Simulation summary

| formula | symmetry | functional | computed energy band gap [eV] |
|---|---|---|---|
| rubidium fluoride RbF3 | R-3m | PBE0 | 5.32 |